## uranium diboride (space group P6/mmm), neutral C interstitial defect (C_i), 36-atom host supercell
HSE12s results
density of states within about 0.4 eV of the Fermi level: 0.574 states/eV per atom

## Bi2OS2 (space group P4/nmm), S-site P (P_S) (1-fold site), P doping level: 5%
HSE06+D3(BJ) results
computed gap between filled and empty levels: 0.573 eV
net spin moment of the cell: 1 μB
largest spin moment on one atom: 0.488 μB

## Ni3Mg2B (space group R-3m), neutral antisite B on the Ni sublattice (B_Ni), supercell size: 24 atoms, reference: pure elements
r2SCAN meta-GGA results
defect formation energy: 0.9 eV

## YAsS (space group Pnma), (010) slab, film thickness 9.4 Å
HSE06 hybrid DFT results
computed band gap: 0.0 eV

## Hg3S2F2 (space group I213), neutral F interstitial (F_i), 28-atom host supercell
AM05 results
net spin moment of the cell: 1 μB
largest spin moment on one atom: 0.443 μB

## Hf3CSb (space group Cmcm)
rev-vdW-DF2 results
density of states within about 0.2 eV of the Fermi level: 0.415 states/eV per atom

## Sc2NbZn (space group P4/mmm), (110) surface, 8.7 Å film
r2SCAN meta-GGA results
surface energy: 1.3 J/m²

## Pb2O3, (001) film, about 9 Å thick, with Ge for the outermost Pb
HSE06 hybrid DFT results
ionization potential: 5.8 eV

## SnCo2Zr2 (space group Cmmm), (100) slab, film thickness 3.9 Å
r2SCAN meta-GGA results
density of states within about 0.2 eV of the Fermi level: 0.860 states/eV per atom

## CdPb3SeTe3 (space group Amm2), (010) slab, film thickness 22.0 Å
r2SCAN+rVV10 results
remark: doubtful: the cell's symmetry or starting geometry may have kept it from a lower structure
computed band gap: 0.3 eV

## ZnCoHf4 (space group P4/mmm)
HSE06 hybrid DFT results
computed band gap: 0.0 eV

## Ag6SiSO8 (space group I41/amd), Ag-site Ru (Ru_Ag) (4-fold site), sublattice concentration 1/12
TM results
remark: doubtful: the moment doesn't fit the electron count, so bands are partly filled on this k-mesh
net spin moment of the cell: 2.572 μB
largest spin moment on one atom: 2.129 μB

## GaNiV (space group P63/mmc)
r2SCAN meta-GGA results
lattice constant a: 4.120 Å
lattice constant c: 5.102 Å

## Ga2Pt9Ta (space group P4/mmm)
HSE06 hybrid DFT results
density of states within about 0.4 eV of the Fermi level: 0.334 states/eV per atom

## KRb4I5 (space group I4/mmm)
GGA-PBEsol results
lowest optical phonon at the zone centre (negative if imaginary): 14.77 cm⁻¹

## Pt3V2S3Se7, nanosheet
GGA-PBEsol results
remark: doubtful: it relaxed to a cell whose proportions differ from the given one's by over 8%
work function: 4.9 eV